[Ti(C₆H₅O)(OH)₃(H₂O)] in water, distorted trigonal bipyramidal, singlet, ligand bound by 1 phenolic O; ligand, in any protonation state: phenolate by ωB97M-V/SMD//B3LYP-D4 with no outer waters → energy of the highest occupied molecular orbital -8.523 eV, LUMO energy (may be a diffuse state) 0.481 eV, solvation energy from a continuum solvent model -93.5 kJ/mol, dipole magnitude 5.14 D
aqueous [Fe(OH)2(H2O)4]⁺, distorted octahedral, sextet by ωB97M-V/SMD//B3LYP-D4 with no outer waters → energy of the highest occupied molecular orbital -10.536 eV, LUMO energy (may be a diffuse state) -0.673 eV, solvation energy from a continuum solvent model -397.8 kJ/mol, dipole moment relative to the centre of mass 12.36 D